Computed values

WC run on A15 vanadium-gallium, moments aligned ferromagnetically finished: total magnetic moment per atom = 0.24 μ_B/atom
revTPSS run on BiVSi2S2 (space group P4mm) finished: total magnetic moment per atom = 0.19 μ_B/atom
r2SCAN meta-GGA run on AgFeSnO4 (space group No. 26) finished: total magnetic moment per atom = 0.00 μ_B/atom
PBE0 run on Li7Mn4CoO12 (space group No. 5), +2% isotropic strain within the (001) plane (remark: not the ground state) finished: total magnetic moment per atom = 0.58 μ_B/atom
DFT-LDA run on holmium oxysulfide (space group No. 164) finished: total magnetic moment per atom = 1.60 μ_B/atom
DFT-LDA run on MnFe (space group No. 129), -1.5% isotropic strain within the (001) plane finished: total magnetic moment per atom = 1.40 μ_B/atom
r2SCAN meta-GGA run on NaCu2VF7 (space group No. 12) finished: total magnetic moment per atom = 0.00 μ_B/atom
rev-vdW-DF2 run on Mn2P2S3Se3 (space group R3), +0.5% biaxial strain in the (0001) plane finished: total magnetic moment per atom = 0.00 μ_B/atom
r2SCAN meta-GGA run on FeNiSbI (space group No. 156) finished: total magnetic moment per atom = 0.51 μ_B/atom
HSE06 hybrid DFT run on CdCoSeTe (space group No. 8) finished: total magnetic moment per atom = 0.00 μ_B/atom
r2SCAN meta-GGA run on Mg2Cr2Zr2O9 (space group P-3c1) finished: total magnetic moment per atom = 0.00 μ_B/atom
RPBE run on AuCuMn2Sb2 (space group No. 8) finished: total magnetic moment per atom = 0.00 μ_B/atom
DFT-LDA run on VSnS4 (space group No. 10) finished: total magnetic moment per atom = 0.08 μ_B/atom
DFT (PBE) run on vanadium dioxide (space group No. 14) finished: total magnetic moment per atom = 0.33 μ_B/atom
DFT (PBE) run on AgCuMn2As2 (space group No. 6), -0.75% strain applied along the [100] axis finished: total magnetic moment per atom = 0.00 μ_B/atom
vdW-DF run on Fe2CoNiB4 (space group Pm), +1% biaxial strain in the (001) plane finished: total magnetic moment per atom = 0.16 μ_B/atom